Calculated properties

Task: estimate the r2SCAN with spin-orbit coupling result for CsSnBi (P-6m2, no. 187).
Answer: E_inv (r2SCAN, negative for inverted bands) -0.65 eV

Q: What does r2SCAN with spin-orbit coupling give for Na2CdSn (P63/mmc)?
A: The E_inv (r2SCAN, negative for inverted bands) is -0.03 eV.

Q: What does r2SCAN with spin-orbit coupling give for CaPb2As2 (R-3m, no. 166)?
A: The E_inv (r2SCAN, negative for inverted bands) is -0.39 eV.

Q: What does r2SCAN with spin-orbit coupling give for TlSe (R-3m, no. 166)?
A: The E_inv (r2SCAN, negative for inverted bands) is -0.58 eV.

Task: estimate the r2SCAN with spin-orbit coupling result for Na2BaPb (Pmmn).
Answer: E_inv (r2SCAN, negative for inverted bands) -0.03 eV

Task: estimate the r2SCAN with spin-orbit coupling result for KZnAs (P-6m2, no. 187).
Answer: E_inv (r2SCAN, negative for inverted bands) 0.82 eV

Q: What does r2SCAN with spin-orbit coupling give for Ba3Sn2Te2 (R-3m, no. 166)?
A: The E_inv (r2SCAN, negative for inverted bands) is -0.37 eV.

Q: What does r2SCAN with spin-orbit coupling give for tetradymite (Bi2Te2S) (R-3m, no. 166)?
A: The E_inv (r2SCAN, negative for inverted bands) is -0.11 eV.

Task: estimate the r2SCAN with spin-orbit coupling result for CaHgSn (P63mc, no. 186).
Answer: E_inv (r2SCAN, negative for inverted bands) -1.06 eV

Task: estimate the r2SCAN with spin-orbit coupling result for shandite-type Pd3Tl2S2.
Answer: E_inv (r2SCAN, negative for inverted bands) -0.55 eV

Task: estimate the r2SCAN with spin-orbit coupling result for RaPb2P2 (R-3m).
Answer: E_inv (r2SCAN, negative for inverted bands) 0.07 eV

Task: estimate the r2SCAN with spin-orbit coupling result for Na4HgP2 (R-3m, no. 166).
Answer: E_inv (r2SCAN, negative for inverted bands) 1.50 eV